Computed values

| Crystal | Symmetry | Method | Volume [Å³/atom] |
|---|---|---|---|
| L10 NiCu | P4/mmm | MACE-MPA-0 (machine-learned potential) | 11 |
| Ge2STe | Pmc21 | DFT (LDA) | 23 |
| InGaSbP | R3m | DFT-r2SCAN | 27 |
| Zr$_2$N$_2$O | Pnma, No. 62 | DFT-PBEsol | 11 |